Computed values

Crystal  Symmetry  Theory  Result
Ca4PdPt  #15  r2SCAN meta-GGA  average Bader volume of Ca 17.9 Å³; average Bader volume of Pd 41.4 Å³; average Bader volume of Pt 55.1 Å³
AgAsCa  #189  r2SCAN meta-GGA  average Bader volume of Ca 13.8 Å³; average Bader volume of Ag 21.8 Å³; average Bader volume of As 28.6 Å³
Rb2CuCr4O14·2H2O  P-1  r2SCAN+U  average Bader volume of Rb 26.6 Å³; average Bader volume of Cu 9.0 Å³; average Bader volume of Cr 7.3 Å³; average Bader volume of O 17.5 Å³; average Bader volume of H 1.7 Å³
C11H12N4O3S  P-1  r2SCAN+rVV10  average Bader volume of C 8.8 Å³; average Bader volume of H 4.7 Å³; average Bader volume of O 18.1 Å³; average Bader volume of N 13.5 Å³; average Bader volume of S 25.8 Å³
AgFPoSr  #129  r2SCAN meta-GGA  average Bader volume of Sr 18.6 Å³; average Bader volume of Ag 21.9 Å³; average Bader volume of Po 40.5 Å³; average Bader volume of F 14.9 Å³
KSc5Se8  #12  r2SCAN+rVV10  average Bader volume of K 24.5 Å³; average Bader volume of Sc 10.7 Å³; average Bader volume of Se 34.3 Å³
DyAu2In  Fm-3m  r2SCAN meta-GGA  average Bader volume of Dy 15.5 Å³; average Bader volume of Au 24.4 Å³; average Bader volume of In 19.0 Å³
Pt3Si4  C2/m  r2SCAN meta-GGA  average Bader volume of Pt 22.1 Å³; average Bader volume of Si 11.4 Å³
O6PtSr3  #148  r2SCAN meta-GGA  average Bader volume of Sr 17.4 Å³; average Bader volume of Pt 11.4 Å³; average Bader volume of O 16.0 Å³
Pa2Se7Sn2  #44  r2SCAN+rVV10  average Bader volume of Pa 19.7 Å³; average Bader volume of Sn 23.0 Å³; average Bader volume of Se 27.3 Å³
Sr2NiPd4Ga3  P-4m2  r2SCAN meta-GGA  average Bader volume of Sr 18.1 Å³; average Bader volume of Ni 15.8 Å³; average Bader volume of Pd 22.6 Å³; average Bader volume of Ga 16.8 Å³
CMn6NSn2  #123  r2SCAN meta-GGA  average Bader volume of Mn 11.6 Å³; average Bader volume of Sn 23.6 Å³; average Bader volume of C 11.3 Å³; average Bader volume of N 10.7 Å³